DFT results

Calculations on the (110) surface plane of orthorhombic HgBeS$_2$ [Pna2$_1$, No. 33] (top layer Hg, then S, from the bulk band edges) with r²SCAN yield an E$_{vac}$ − E$_{CBM}$ of 4.3 eV.

With HSE, we obtain for the (011) surface of Sr3CaGe2 [Ibam] (ending in Ge over Sr, from the bulk band edges) an E$_{vac}$ − E$_{CBM}$ of 2.8 eV.

With r²SCAN, we obtain for the (10-12) surface of LuCuS2 [P3m1] (ending in S over Cu, from the bulk band edges) an E$_{vac}$ − E$_{CBM}$ of 3.2 eV.

Calculations on the (11$\bar{2}$0) surface plane of rhombohedral perovskite lanthanum chromite (top layer 2 O, then O, from the bulk band edges) with r2SCAN+U yield an E$_{vac}$ − E$_{CBM}$ of 2.5 eV.

Calculations on the (100) surface plane of orthorhombic La(CN$_2$)F [Cmcm, No. 63] (top layer La(CN2)F, then La(CN2)F, from the bulk band edges) with r²SCAN yield an E$_{vac}$ − E$_{CBM}$ of 1.8 eV.

With r2SCAN+rVV10, we obtain for the (010) surface plane of orthorhombic PNF$_2$ [Cmc2$_1$, No. 36] (top layer 2 F, then P, from the bulk band edges) an E$_{vac}$ − E$_{CBM}$ of 1.4 eV.

With r2SCAN+U, we obtain for the (100) surface plane of orthorhombic ferric titanate (Fe$_2$TiO$_5$) [Cmcm, No. 63] (top layer half a plane of Fe$_2$TiO$_5$, then Fe$_2$TiO$_5$, from the bulk band edges) an E$_{vac}$ − E$_{CBM}$ of 3.8 eV.

Calculations on the (210) surface of CaScO(BO3) [Pnma] (ending in 3 O over OB, from the bulk band edges) with HSE yield an E$_{vac}$ − E$_{CBM}$ of 0.7 eV.

With HSE, we obtain for the (01-12) surface of MnCN2 [R-3m] (ending in N over MnC, from the bulk band edges) an E$_{vac}$ − E$_{CBM}$ of 1.9 eV.

Calculations on the (001) surface of Ag2Al2TeS3 [C2] (ending in Ag over Te, from the bulk band edges) with r²SCAN yield an E$_{vac}$ − E$_{CBM}$ of 3.7 eV.

Calculations on the (100) surface of DyPtSb [F-43m] (ending in DySb over Pt, from the bulk band edges) with HSE (remark: 4f levels left out) yield an E$_{vac}$ − E$_{CBM}$ of 2.6 eV.

With HSE, we obtain for the (110) surface plane of triclinic C$_{12}$H$_{12}$F$_4$O$_8$Zn [P$\bar{1}$, No. 2] (top layer H, then H$_3$O$_3$, from the bulk band edges) an E$_{vac}$ − E$_{CBM}$ of 2.5 eV.

With r²SCAN, we obtain for the (010) surface plane of orthorhombic Er(SeO$_3$)Cl [Pnma, No. 62] (top layer O, then ErSeOCl, from the bulk band edges) (remark: 4f levels left out) an E$_{vac}$ − E$_{CBM}$ of 2.8 eV.

With HSE, we obtain for the (10$\bar{1}$) surface plane of monoclinic Sb$_2$AsSe$_2$ [C2/m, No. 12] (top layer Sb, then Se and As, from the bulk band edges) an E$_{vac}$ − E$_{CBM}$ of 3.9 eV.

With r²SCAN, we obtain for the (001) surface plane of monoclinic sodium yttrium oxide (NaYO$_2$) [C2/c, No. 15] (top layer O, then NaY, from the bulk band edges) an E$_{vac}$ − E$_{CBM}$ of -0.2 eV.

With r2SCAN+U, we obtain for the (100) surface of Fe(SeO3)F [P21/c] (ending in O over Se, from the bulk band edges) an E$_{vac}$ − E$_{CBM}$ of 5.6 eV.

Calculations on the (111) surface plane of tetragonal La$_3$Si$_6$N$_{11}$ [P4bm, No. 100] (top layer 2 N, then 2 Si, from the bulk band edges) with HSE yield an E$_{vac}$ − E$_{CBM}$ of 2.0 eV.

Calculations on the (100) surface of LiAlSi [F-43m] (ending in Si over LiAl, from the bulk band edges) with r²SCAN yield an E$_{vac}$ − E$_{CBM}$ of 4.6 eV.

Calculations on the (110) surface of MgCd3Te4 [I-42m] (ending in MgCdTe2 over Cd2Te2, from the bulk band edges) with HSE yield an E$_{vac}$ − E$_{CBM}$ of 3.9 eV.

With r2SCAN+U, we obtain for the (001) surface plane of orthorhombic Co$_2$(TeO$_3$)F$_2$ [Pnma, No. 62] (top layer Te, then 2 O (out of O$_2$F$_2$), 2 F (out of O$_2$F$_2$), O and 2 Co, from the bulk band edges) an E$_{vac}$ − E$_{CBM}$ of 2.6 eV.

Calculations on the (10$\bar{1}$) surface plane of monoclinic NaPb$_2$IO$_6$ [P2$_1$/c, No. 14] (top layer O, then O and O, from the bulk band edges) with r²SCAN yield an E$_{vac}$ − E$_{CBM}$ of 2.5 eV.

Calculations on the (100) surface plane of monoclinic IrAsS$_4$ [C2/m, No. 12] (top layer S, then S and IrAs, from the bulk band edges) with r2SCAN+rVV10 yield an E$_{vac}$ − E$_{CBM}$ of 5.7 eV.

With HSE, we obtain for the (010) surface plane of orthorhombic calcium stannate (top layer O, then Sn, from the bulk band edges) an E$_{vac}$ − E$_{CBM}$ of 3.2 eV.

Calculations on the (10$\bar{1}$0) surface plane of hexagonal calcium hydroxychloride (Ca(OH)Cl) [P6$_3$mc, No. 186] (top layer half a plane of O$_2$H$_2$, then CaCl, from the bulk band edges) with r²SCAN yield an E$_{vac}$ − E$_{CBM}$ of 1.6 eV.